DFT results

We ran rev-vdW-DF2 on PtPdSe4 (space group P21/c) (-1% uniaxial strain along [001]) and found that its maximum first-shell bond length around platinum is 2.468 angstrom and its mean lateral strain ε_lat is 0.351 %.
We ran PBEsol on PtAgCu4 (space group #6) (biaxially strained by -0.5% in the (001) plane) and found that its maximum first-shell bond length around platinum is 2.854 angstrom and its out-of-plane strain normal to (001) is 0.384 %.